DFT results

Compound; Symmetry; System; Functional; Result
Cs11La13N2Se3S20; Pm; -; HSE06; calculated band gap 2.04 eV
AlMnI3; R-3; -; r²SCAN+U+rVV10; volume 35.8 Å³/atom
AlGaCu2Te4; I-4; -; r2SCAN; formation energy -0.38 eV/atom
Sc2Co2O7; Fd-3m; -; r2SCAN; "density 5.00 g/cm³; energy above competing phases 23 meV/atom; cohesive energy 5.74 eV/atom"
W4Te7Se; P6_3mc; -; r²SCAN+rVV10; bulk modulus 41 GPa
LiPtAl2; Fm-3m; (221) surface; r2SCAN; surface energy 1.32 J/m2
hafnium titanate (111); P2/c; -; r²SCAN+U; ionization potential 7.38 eV
AlFe4Ti2SiH; Pmmm; -; r2SCAN; volume 10.6 Å³/atom
LaRu2AsN; Cmcm; (110) surface; r2SCAN; surface energy 1.41 J/m2
NaHf5Zr4Al6C12Bi2; P-3m1; -; r2SCAN; volume 13.8 Å³/atom
GaHf4C2; Cmcm; -; r2SCAN; "density 12.19 g/cm³; energy above competing phases 35 meV/atom; cohesive energy 7.05 eV/atom; states at Fermi level 0.41 per eV per atom"
Sc3HfN; P3m1; -; r2SCAN; bulk modulus 87 GPa
Ca7Zn8Os(CO3)16; R-3; -; r2SCAN; formation energy -1.89 eV/atom
Ti4NiMgO10; Pmma; -; HSE06; formation energy -2.95 eV/atom
MgCuAgSiTe3Se; Pc; -; r²SCAN+rVV10; "shear modulus 18 GPa; Young's modulus 48 GPa"
CaLi2SiS4; I-42m; -; HSE06; calculated band gap 3.71 eV
MgLi6Te4; P4_2/nmc; -; r2SCAN; volume 25.5 Å³/atom
CuCr2O8H2 (021); P2_1/c; -; r²SCAN+U+rVV10; surface energy 0.30 J/m2
Cs7O2Te; I4/mmm; -; r²SCAN+rVV10; "density 3.62 g/cm³; energy above competing phases 50 meV/atom; cohesive energy 2.45 eV/atom; states at Fermi level 0.15 per eV per atom"
V4Al2Mg2LiRbSi16O48; P-1; -; r2SCAN; volume 13.0 Å³/atom
potassium hexaboride; Pm-3m; -; r2SCAN; volume 10.7 Å³/atom
WNbTi2C4; P6_3/mmc; -; r2SCAN; "density 8.39 g/cm³; energy above competing phases 22 meV/atom; cohesive energy 7.48 eV/atom; states at Fermi level 0.26 per eV per atom"
Bi2O3; Pa-3; ion: Cu, by: interstitial, directions: 1; a learned potential (on structures that it relaxed and DFT didn't); migration barrier for interstitial Cu along the easiest path, by a learned potential 0.76 eV
SrCs2F4; I4/mmm; -; r²SCAN+rVV10; volume 23.4 Å³/atom